Calculated properties

amorphous Ga-Zn oxide (Ga:Zn = 2:1), Ga atom (bonded to 4 O at 1.83 to 1.98 Å), defect-free, quenched sample 7 / HSE06 on r²SCAN geometries (remark: such values missed their lab check; a learned potential made the glass) / ⁷¹Ga NMR quadrupolar coupling parameter C_Q 26.5 MHz
non-crystalline In-Ga oxide of metal composition In:Ga = 1:1, Ga atom (bonded to 5 O; to 4 O without the defect; 3.84 Å from the defect) at an O vacancy (charge +2; the missing O was bonded to 4 In; nearest metals In at 2.1 Å, In at 2.2 Å, In at 2.2 Å, In at 2.2 Å and Ga at 3.4 Å) / r²SCAN (remark: such values missed their lab check; a learned potential made the glass) / ⁷¹Ga NMR quadrupolar coupling parameter C_Q 15.3 MHz / quadrupole asymmetry parameter η 0.86